Calculated properties

r²SCAN predicts that LiPb2CeS4 (P2/m) has a magnetic moment of 0.00 μB/atom.
r2SCAN+rVV10 predicts that RbPuI6 (C2/m) has a magnetic moment of 0.00 μB/atom.
r2SCAN+U predicts that CaNpVO6 (P21/c) has a magnetic moment of 0.00 μB/atom.
r2SCAN+rVV10 predicts that Cs2PuCl4F2 (C2/m) has a magnetic moment of 0.44 μB/atom.
r²SCAN predicts that NbMnCoPt (Pmmm) has a magnetic moment of 0.72 μB/atom.
r²SCAN gives Ca2ScRhO6 (P2_1/c) a magnetic moment of 0.20 μB/atom.
r2SCAN+U predicts that UNp2O6 (Immm) has a magnetic moment of 0.89 μB/atom.
r2SCAN+rVV10 predicts that K4Np3S8 (R-3m) has a magnetic moment of 0.00 μB/atom.
r²SCAN predicts that Sc2CrGaC (P4/mmm) has a magnetic moment of 0.00 μB/atom.
r²SCAN predicts that Ca5Ge3H (I4/mcm) has a magnetic moment of 0.10 μB/atom.
r²SCAN gives Ba6Au2Al (Immm) a magnetic moment of 0.03 μB/atom.
r2SCAN+rVV10 gives CoNb4Te4 (Pbam) a magnetic moment of 0.00 μB/atom.
r²SCAN predicts that CeB12H12 (P31c) has a magnetic moment of 0.08 μB/atom.
r²SCAN gives FePd5Se (P4/mmm) a magnetic moment of 0.00 μB/atom.
r²SCAN gives Mn4Co8Ga3Si (R-3m) a magnetic moment of 1.11 μB/atom.
r2SCAN+U+rVV10 gives KCaNiCl6 (C2) a magnetic moment of 0.00 μB/atom.